When Ta8B3P (P422) is calculated with r2SCAN, the near-Fermi-level density of states (DOS, window half-width ≈ 0.4 eV) is 0.394 states/eV per atom and the alloy formation enthalpy from the I4/mcm parent compounds Ta2B and Ta2P is -38.88 meV atom⁻¹.
When As substituting for Al (next to 9 Al and 3 Mn) in Mn5Al8 (R3m) (1 in 16) is calculated with r2SCAN (remark: doubtful: it includes the strain energy of another functional's geometry), the substitution energy E_sub is 0.97 eV.